Simulation summary

Calculations on the reaction Rh(cod)(Cp)* → Rh(cyclo[CCHCHCHCH])(cod)* + H* on Rh(111) precovered with 5.7 NH per nm² (1.57 nm² cell, cod: 1,5-cyclooctadiene) with r2SCAN+rVV10//rev-vdW-DF2 (remark: the same calculation in rev-vdW-DF2 missed its lab check on clean surfaces' barriers; any barrier to entering the layer is left out; the slab's lower magnetic state isn't used) yield a saddle-point energy with respect to the gaseous reactant of -0.53 eV.
With RPBE//rev-vdW-DF2, we obtain for MoF6(a) → MoF5(a) + F(a) on the Mo(110) surface with a preadsorbed fluorine density of 10.7 atoms/nm² (1.12 nm² of surface per periodic cell) (remark: the layer has a lower arrangement that the search missed; the layer rearranges into a higher form than its reference, and a lower one may exist; any barrier to entering the layer is left out; DFT didn't follow the whole path) a saddle-point energy with respect to the gaseous reactant of -0.08 eV.
Calculations on the conversion of surface-bound CO to surface C and surface O on ruthenium (10-15) already carrying 8.9 CO per square nanometre (1.35 nm² of surface per periodic cell) with rev-vdW-DF2 (remark: this method missed its lab check on clean surfaces' barriers; the layer rearranges into a higher form than its reference, and a lower one may exist; the search may have missed a lower arrangement of the layer; any barrier to entering the layer is left out) yield a saddle-point energy with respect to the gaseous reactant of -0.63 eV.